First-principles data

formula & symmetry & system & functional & electronic density of states near the Fermi level (within about 0.4 eV) [states/eV per atom] \\
\hline
Y$_{2}$RhPd & P4/mmm & Ni$_{Pd}$ center, 1 in 8 & PBEsol & 0.569 \\